| Compound | Space group | Case | Method | Remark | Result |
|---|---|---|---|---|---|
| amorphous In-Zn oxide (In:Zn = 1:3) | - | O atom (bonded to 1 In and 3 Zn; 3.39 Å from the defect) at interstitial H (charge -1; as a hydroxyl; nearest metals Zn at 2.4 Å, Zn at 2.4 Å, Zn at 2.7 Å, Zn at 2.8 Å and Zn at 2.9 Å) | r2SCAN | not checked against measurements; a learned potential made the glass; it may ionize in a larger cell; metals trap two of the electrons, and in HSE06 such forms are almost never as stable as charge +1; includes a lasting rearrangement of the glass; without the cell's charged background, about 0.2 eV higher per unit of positive charge; with the core hole its sign may differ | initial-state O 1s binding energy relative to the average for oxygen in the defect-free film -0.34 eV; O 1s binding energy shift in the initial-state approximation, relative to the same atom without the defect -0.07 eV |
| amorphous ternary oxide containing indium and zinc in a mole ratio of 1 to 5 | - | Zn atom (bonded to 4 O; 3.64 Å from the defect) at an O vacancy (charge +2; the missing O was bonded to 3 In and 1 Zn; nearest metals In at 2.3 Å, In at 2.4 Å, In at 2.7 Å, Zn at 2.8 Å and Zn at 3.2 Å) | r2SCAN | such values missed their lab check; a learned potential made the glass; the sign means little, as η is near 1 | ⁶⁷Zn NMR quadrupolar coupling parameter C_Q -11.7 MHz; quadrupolar asymmetry 1 |
| the reaction Al(CH3)3F* → Al(CH3)2F* + CH3* on Pt(111) | - | - | optB88-vdW//rev-vdW-DF2 | this method puts whole depositions too far uphill; a bond is so stretched that an adsorbate may be little more than its pieces | reaction energy with each species adsorbed separately -0.67 eV |
| hydroxylated α-phase Al$_{2}$O$_{3}$ (1$\bar{1}$02) bearing 4.1/nm² terminal OH and 4.1/nm² bridging OH | - | ordered monolayer of the silanetriol C10H7F17O3Si (O-H* + R-Si(OH)3 → O-Si(OH)2R* + H2O, R = 1H,1H,2H,2H-perfluorodecyl), 2.74 molecules per nm², 2 per cell | rev-vdW-DF2 | this kind of calculation missed its lab check; such tilts were far too large; the silanes aren't cross-linked | average cant angle of the tails, measured from the surface normal 44 ° |
| formation of RhH(CH$_{2}$CHCH$_{2}$)(SH)(CO) from Rh(CH$_{2}$CHCH$_{2}$)(CO) and H$_{2}$S by gas-phase oxidative addition | - | - | transition-state theory with Eckart tunneling on r2SCAN-D4//ωB97X-D3(BJ) | the same calculation in ωB97M-V missed its lab check on rates; in ωB97M-V at 300 °C it's limited by collisions, so only an upper bound; part of the path wasn't followed, so the barrier may be higher; overstated, as the saddle lies below the reactants; may be far slower at low pressure | log10(k$_{∞}$/cm³ molecule⁻¹ s⁻¹) at 100 °C -9.4; log10(k$_{∞}$/cm³ molecule⁻¹ s⁻¹) at 200 °C -9.3; log10(k$_{∞}$/cm³ molecule⁻¹ s⁻¹) at 300 °C -9.3; log10(k$_{∞}$/cm³ molecule⁻¹ s⁻¹) at 400 °C -9.3 |
| amorphous ternary oxide containing indium and zinc in a mole ratio of 1 to 2 | - | O atom (neighbours Zn at 2.00 Å (which has 4 O), In at 2.09 Å (5 O), In at 2.21 Å (6 O), Zn at 2.33 Å (5 O)), defect-free, quenched sample 1, 1 eV broadening, energy scale calibrated to ZnO's measured peak | LAK with a full core hole on r2SCAN geometries | not checked against measurements; a learned potential made the glass | O K-edge absorption cross section at the 1st of 4 peaks 0.98 Mb; peak absorption cross section at the oxygen K edge (2nd peak out of 4) 0.69 Mb; σ$_{peak}$ (O K-edge XAS, peak 3 of 4) 0.67 Mb; O K-edge XAS peak cross-section (peak 4 of 4) 0.39 Mb |
| freestanding ZrO$_{2}$ membrane with (101) faces and 6 cation layers, derived from the tetragonal P42/nmc polymorph | - | indexed on a 3.6 × 3.6 × 5.2 Å cell, 1×2 cell, bare, doped with 2 La for Zr and 1 O vacancy per 91 Å² cell, dopants in the middle layers | r2SCAN+rVV10 | not checked against measurements; the doped film is only metastable | dopant-induced mean bond-vector change of cation layer 1 (counted from each surface and averaged over both faces) 0.12 Å; dopant-induced mean bond-vector change of cation layer 2 (counted from each surface and averaged over both faces) 0.13 Å; dopant-induced mean bond-vector change of cation layer 3 (counted from each surface and averaged over both faces) 0.23 Å |
| polar orthorhombic (Pca21) ZrO2 with In on 6.25% of the cation sites and compensating vacancies on 1.56% of the O sites | - | (111) film at -2% biaxial strain, one quasi-random Zr30In2O63 cell, uniform polarization reversal with oxygen crossing the cation planes, through Pbcm | r2SCAN+rVV10 | this method missed its lab check; real films switch at far lower fields | forward intrinsic coercive field (maximum-slope estimate from the switching path) 16.3 MV/cm; ideal coercive field from the steepest point of the switching energy profile, backward 13.5 MV/cm |
| interstitial F in amorphous In-Ga-Zn oxide (In:Ga:Zn = 5:1:6) | - | charge -1, as a fluoride ion, with F bonded to Zn at 1.95 Å, Zn at 1.97 Å | r2SCAN | a learned potential made the glass | highest harmonic LVM wavenumber of the defect in a rigid host 423 1/cm; Bader charge on that F atom -0.79 e |
| ligand redistribution BBr$_{3}$(g) + SiH$_{2}$I$_{2}$(g) → BBr$_{2}$I(g) + SiH$_{2}$BrI(g) | - | - | CCSD(T)//ωB97X-D3(BJ) | not checked against measurements; its basis overbinds saddles with such heavy atoms, so the barrier is probably too low | H(TS) − H(separated reactants) at 298 K on the singlet (S = 0) surface 107.0 kJ mol⁻¹ |
| gas-phase dissociative ionization e⁻ + Nb(SiMe3)Cl4 → NbCl4 + SiMe3⁺ + 2 e⁻ | - | - | r2SCAN-D4//ωB97X-D3(BJ) | not checked against measurements | thermochemical reaction threshold ΔE(0 K) 7.83 eV |
| Hf(N(CH$_{3}$)$_{2}$)2(Cp)* → Hf(N(CH$_{3}$)$_{2}$)2* + (Cp)* on the Hf/N-terminated HfN(100) surface | - | - | optB88-vdW//rev-vdW-DF2 | this method puts whole depositions too far uphill | reaction energy with each species adsorbed separately 0.07 eV |
| reaction Co(Me-amd)2* → Co(CH3NC(CH2)NCH3)(Me-amd)* + H* on Si-terminated CoSi2(111) precovered with 8.1 H per nm² | - | 1.49 nm² cell, Me-amd: N,N'-dimethylacetamidinate | rev-vdW-DF2 | this method missed its lab check on clean surfaces' barriers; the layer has a lower arrangement that the search missed; the clean surface was searched harder than the layer | change in transition-state energy from the clean surface, with both energies relative to the gas 0.55 eV |
| bulk crystalline Ga$_{2}$O$_{3}$ | C2/m | etch reaction 1/2 Ga2O3(s) + 3 HCl(g) + 2 THF(g) → GaCl3(THF)2(g) + 1.5 H2O(g) | ωB97M-V//r2SCAN+rVV10 | only r2SCAN+rVV10 has a lab check's verdict | ΔE$_{overall}$ per atom removed -1.78 eV |
| SiHI$_{2}$/NiSi(111) adsorption system (Ni/Si-terminated, 8.6 CO/nm² preadsorbed) | - | 1.16 nm² cell | rev-vdW-DF2 | the layer rearranges into a higher form than its reference, and a lower one may exist | minimum Si(ads)-Si(surf) bond distance 2.37 Å; max. I-Si bond length (adsorbate) 2.46 Å; d_Si–H of the adsorbed species 1.49 Å |
| amorphous ternary oxide containing gallium and zinc in a mole ratio of 1 to 2 | - | Zn atom (bonded to 3 O; to 4 O without the defect; 2.55 Å from the defect) at an O vacancy holding one H (charge +1; as H on metal; the missing O was bonded to 1 Ga and 2 Zn; nearest metals Ga at 1.8 Å, Zn at 1.9 Å, Zn at 2.6 Å, Zn at 3.4 Å and Ga at 3.4 Å) | HSE06 on r2SCAN geometries | such values missed their lab check; a learned potential made the glass | ⁶⁷Zn NMR quadrupolar coupling parameter C_Q 52.6 MHz |
| wurtzite CdS (P63mc) with Ga on 6.25% of the Cd sites (1.2×10²¹ cm⁻³) | - | periodic array of neutral dopants, at the undoped r2SCAN+rVV10 lattice, no spin-orbit coupling | TASK on r2SCAN geometries | not checked against measurements | valence-band shift ΔE$_{v}$ relative to the undoped crystal, aligned at the host cores -0.067 eV; Bloch spectral weight of the VB edge 92 %; Ga contribution to the valence band maximum 0.2 %; ΔE$_{CBM}$ (doped minus undoped, host cores aligned) -0.405 eV; Bloch spectral weight of the CB edge 73 %; Ga character of the CBM 19 % |
| single Na adatom on Si(100)-(2×1), with one OH and one H on each dimer, and every OH on the same side of the row | - | - | transition-state theory on r2SCAN+rVV10 | this method missed its lab check on barriers; may depend on the cell and k-mesh | surface-diffusion hop rate per path, lowest-barrier direction, 25 °C 390000 s⁻¹; surface-diffusion hop rate per path, lowest-barrier direction, 100 °C 9.7e+06 s⁻¹; surface-diffusion hop rate per path, lowest-barrier direction, 250 °C 3.9e+08 s⁻¹; surface-diffusion hop rate per path, lowest-barrier direction, 400 °C 3e+09 s⁻¹ |
| Ca-W co-doped m-HfO$_{2}$ (P21/c), 6.25 cat% Ca and 6.25 cat% W | - | stress-free, one quasi-random Hf28Ca2W2O64 cell | HSE06 | not checked against measurements | pseudocubic short-axis length 5.135 Å; second-longest pseudocubic lattice parameter 5.178 Å; pseudocubic long-axis length 5.309 Å |
| atomistic model 4 of SiO$_{2}$ on the basal planes of 4H-SiC | - | added F atom (bonded to 1 H at 0.94 Å; 2.2 Å into the amorphous SiO2 from the interface at the Si face (0001) of 4H-SiC) at a regular C-C bond with added 2 F (charge +1; spin moment 1 μB; 0.1 Å into the 4H-SiC from the interface at the Si face (0001) of 4H-SiC) in a stack | r2SCAN ΔSCF on HSE06 geometries | atoms' shifts narrowly missed their lab check; one small model of the interface; the mean of any spin-split line; the passivant doesn't stay bonded at the defect; a bond of the stack has broken; the named bond stays whole, and another breaks | binding-energy separation between the F 1s core level and the 4H-SiC VBM (calibrated with one measured line) 685.15 eV |
| clean anatase TiO$_{2}$(101) surface | - | ordered monolayer of the carboxylic acid C12H22O2 (R-COOH → RCOO* + H*, R = undec-10-enyl, H* on a surface anion), 2.58 molecules per nm², 1 per cell | rev-vdW-DF2 | this kind of calculation missed its lab check; such tilts were far too large | chain tilt angle from the surface normal 63 ° |
| a-In–Ga–Zn–O with cation ratio In:Ga:Zn = 4:2:3 | - | O atom (of a hydroxyl; neighbours Ga at 1.89 Å (which has 5 O), Zn at 1.93 Å (4 O); H at 0.995 Å; 0.99 Å from the defect) at interstitial H (charge +1; as a hydroxyl; nearest metals Ga at 2.3 Å, Zn at 2.4 Å, Ga at 2.8 Å, In at 3.1 Å and Zn at 3.2 Å) | r2SCAN with half a core hole | such values missed their lab check; a learned potential made the glass | O K-edge XANES onset shift (same atom, with defect minus without) 1.49 eV; E$_{centroid}$(with defect) − E$_{centroid}$(without defect) for the same atom's O K-edge absorption 1.06 eV |
| amorphous ternary oxide containing gallium and zinc in a mole ratio of 1 to 5 | - | O atom (bonded to 1 Ga and 2 Zn; 3.20 Å from the defect) at interstitial H (charge -1; as a hydroxyl; nearest metals Zn at 2.3 Å, Zn at 2.5 Å, Zn at 2.8 Å, Zn at 3.0 Å and Zn at 3.4 Å) | HSE06 on r2SCAN geometries | such values missed their lab check; a learned potential made the glass; metals trap two of the electrons, and in HSE06 such forms are almost never as stable as charge +1; includes a lasting rearrangement of the glass | oxygen-17 quadrupolar coupling C_Q 4.76 MHz |
| gaseous Co(CO)2(NO)(PMe3) | - | name: dicarbonyl(nitrosyl)(trimethylphosphine)cobalt | r2SCAN-D4//ωB97X-D3(BJ) | not checked against measurements | vertical ionisation energy (VIE) 7.52 eV; first adiabatic ionization energy 7.37 eV; EA_ad 0.60 eV; anion VDE 1.39 eV |